Calculated properties

TiCl₂F (space group #71) was studied in r2SCAN+U+rVV10, where its electron effective mass along b equals 1.3 m₀ and its electron m* (∥ a) equals 1.8 m₀.
Sn3BrF5 (space group P21/c) was studied in r²SCAN, where its effective mass m_n* for electrons 4° away from the a axis equals 0.66 m₀, its effective electron mass at 4° to the ab-plane normal equals 0.99 m₀ and its electron effective mass along b equals 1.0 m₀.